crystal; symmetry; case; method; remark; result
cubic Co4 Cu1 Nb1; F4̄3m, cubic; -; DFT-HSE06; -; "density of states within about 0.4 eV of the Fermi level 0.505 states/eV per atom; spin polarisation near the Fermi level -36.61 %; largest spin moment on one atom 1.978 μB"
orthorhombic C1 Ge7 Si8; Pmm2, orthorhombic; neutral Ge-site vacancy (site 3 of 5), 32 atoms per supercell; DFT-PBEsol; -; density of states within about 0.4 eV of the Fermi level 0.212 states/eV per atom
tetragonal In3 Mg12 Pt1; P4/mmm, tetragonal; Cd atom occupying an In lattice site (site 2 of 2), 1/6 substitution; AM05; -; density of states within about 0.4 eV of the Fermi level 0.409 states/eV per atom
tetragonal Ag3 Cu1; P4/nmm, tetragonal; Cd atom occupying an Ag lattice site (site 3 of 3), 1/24 substitution; r2SCAN+SOC; -; density of states within about 0.4 eV of the Fermi level 0.283 states/eV per atom
tetragonal Al1 Ga1 Zr4; P4/mcc, tetragonal; neutral Al-site vacancy, 24 atoms per supercell; r2SCAN+SOC; -; density of states within about 0.4 eV of the Fermi level 0.992 states/eV per atom
orthorhombic copper germanium sulphide (Cu₂GeS₃); Imm2, orthorhombic; F atom occupying a S lattice site (next to 2 Cu and 2 Ge), 1/15 substitution; DFT-PBEsol; -; density of states within about 0.4 eV of the Fermi level 0.263 states/eV per atom
tetragonal Mg1 Rh6 W1; P4/mmm, tetragonal; neutral Rh-site vacancy (site 1 of 2), 32 atoms per supercell; OFR2; -; density of states within about 0.4 eV of the Fermi level 0.891 states/eV per atom
tetragonal Al2 Ni2 Pt1 Ru1; P4mm, tetragonal; neutral Al antisite on the Ni site (13-fold site), 24 atoms per supercell; r2SCAN+rVV10; -; density of states within about 0.4 eV of the Fermi level 0.731 states/eV per atom
tetragonal Cu1 Ga2 V1; P4/mmm, tetragonal; Ag atom occupying a Cu lattice site, 1/8 substitution; SOGGA; -; density of states within about 0.4 eV of the Fermi level 0.469 states/eV per atom
MoCrC2; P-3m1; Mn substituting for Cr (site 1 of 2), 1 in 8; DFT-HSE06; -; density of states within about 0.4 eV of the Fermi level 0.321 states/eV per atom
tetragonal As2 La2 O2 Pd1 Zn1; P4̄m2, tetragonal; Se atom occupying an As lattice site, 1/8 substitution; r2SCAN+rVV10+SOC; -; density of states within about 0.4 eV of the Fermi level 0.313 states/eV per atom
trigonal C2 Nb3 Sn2 Ti1; P3m1, trigonal; -; HSEsol; -; density of states within about 0.4 eV of the Fermi level 0.383 states/eV per atom
tetragonal N2 Ti1 Zr1; P4mm, tetragonal; Mo atom occupying a Zr lattice site (site 4 of 4), x_Mo = 25%; DFT-r2SCAN; -; density of states within about 0.4 eV of the Fermi level 0.484 states/eV per atom
orthorhombic Cu1 Ir1 Zn6; Pmm2, orthorhombic; Ni atom occupying a Cu lattice site, 1/4 substitution; BEEF-vdW; -; density of states within about 0.4 eV of the Fermi level 0.303 states/eV per atom
TiMoAl4; I-4m2; Mn substituting for Mo, 1 in 4; HISS; doubtful: the cell isn't fully relaxed; "density of states within about 0.4 eV of the Fermi level 0.341 states/eV per atom; spin polarisation near the Fermi level -0.50 %; net spin moment of the cell 4.198 μB; largest spin moment on one atom 4.066 μB"
cubic Ag1 Mg1 Pt1 Zr1; F4̄3m, cubic; Ti atom occupying a Zr lattice site, 1/8 substitution; DFT-HSE06; -; density of states within about 0.4 eV of the Fermi level 0.531 states/eV per atom
tetragonal Fe1 Ni2 S4; I4₁/amd, tetragonal; -; DFT-PBEsol; -; density of states within about 0.4 eV of the Fermi level 0.543 states/eV per atom
tetragonal Pt1 Rh1 Si2 Y1; I4̄m2, tetragonal; neutral Si-site vacancy, 25 atoms per supercell; DFT-HSE06; -; density of states within about 0.4 eV of the Fermi level 0.377 states/eV per atom
Pt6Pd2B; Fm-3m; -; r2SCAN+D3(BJ)-ATM; -; density of states within about 0.4 eV of the Fermi level 1.199 states/eV per atom
tetragonal hafnium diantimonide (HfSb₂); P4/nmm, tetragonal; Ti atom occupying a Hf lattice site, 1/8 substitution; DFT-PBEsol; -; density of states within about 0.4 eV of the Fermi level 0.370 states/eV per atom
trigonal Al2 C2 Nb3 Zr1; P3m1, trigonal; -; DFT-HSE06; -; density of states within about 0.4 eV of the Fermi level 0.292 states/eV per atom
cubic Mo1 Ni5; F4̄3m, cubic; W atom occupying a Mo lattice site, 1/4 substitution; WC; -; density of states within about 0.4 eV of the Fermi level 0.963 states/eV per atom
tetragonal Au2 Rh1 Sc1; I4̄m2, tetragonal; Pd atom occupying an Au lattice site (site 2 of 2), 1/16 substitution; HSE12; -; density of states within about 0.4 eV of the Fermi level 0.317 states/eV per atom
Sr3Zn8Ga3; C2/m; neutral Ga vacancy (4-fold site), 28-atom cell; WC; -; density of states within about 0.4 eV of the Fermi level 0.430 states/eV per atom
tetragonal Cd4 Pt2 Sr1; P4₂/mnm, tetragonal; -; MS-PBEl; -; density of states within about 0.4 eV of the Fermi level 0.357 states/eV per atom
WMo2Ru5; Fmm2; neutral W-on-Ru antisite (site 1 of 3), 32-atom cell; DFT-PBEsol; -; density of states within about 0.4 eV of the Fermi level 0.929 states/eV per atom
orthorhombic As3 In1 Rh4 Sr2; C222, orthorhombic; Au atom occupying a Rh lattice site (site 2 of 3), 1/12 substitution; DFT-HSE06; -; density of states within about 0.4 eV of the Fermi level 0.430 states/eV per atom
trigonal Al1 Cu3 Ga2 Te6; P31m, trigonal; -; DFT-PBEsol; -; "density of states within about 0.4 eV of the Fermi level 0.248 states/eV per atom; shear modulus (Hill average) 17.84 GPa; Young's modulus (Hill average) 48.22 GPa; highest zone-centre vibration of the computed cell 335.0 cm⁻¹; energy of mixing from CuGaTe2 and CuAlTe2 in the P3m1 structure -0.608 meV/atom; Poisson's ratio (Hill average) 0.351"
tetragonal Pd7 W1; I4/mmm, tetragonal; -; DFT-PBEsol; doubtful: it relaxed to a cell whose proportions differ from the given one's by over 8%; density of states within about 0.4 eV of the Fermi level 0.839 states/eV per atom
La6ZnBi2; P-62m; Al substituting for Zn, 25% Al; DFT-HSE06; -; density of states within about 0.4 eV of the Fermi level 0.915 states/eV per atom
Ir3Si; I4/mcm; Pb substituting for Si, 1 in 8; DFT-PBEsol; -; density of states within about 0.4 eV of the Fermi level 0.606 states/eV per atom
orthorhombic Al10 Cu2 Mo3 W1; Cmmm, orthorhombic; Ta atom occupying a Mo lattice site (next to 12 Al), 1/6 substitution; DFT-HSE06; -; density of states within about 0.4 eV of the Fermi level 0.111 states/eV per atom